Crystal, Functional, Remark, "Energy of formation from Ni(s), CH4(g) and H2(g) [eV]"
Ni(cyclo[C(CHCH3)CHCHCHCH]) adsorbed on Si-terminated NiSi2(111), rev-vdW-DF2, this method missed its lab check; a bond is so stretched that an adsorbate may be little more than its pieces, 5.74